First-principles data

formula & space group & system & theory & strain energy [meV/atom] & mean in-plane stress σ$_∥$ (positive = tensile) [GPa] \\
\hline
tetragonal ordered Cd$_{0.5}$Zn$_{0.5}$S & P$\bar{4}$m2 & (110) biaxial strain, ε = -1% & PBE+D3 & 1.029 & -0.691 \\